With SCAN+rVV10, we obtain for IrRhAu4Zn10 (Cmmm) (remark: doubtful: it includes the strain energy of another functional's geometry) an enthalpy of mixing ΔH_mix from the I4/mmm end members IrAu2Zn5 and RhAu2Zn5 of 0.158 meV atom⁻¹.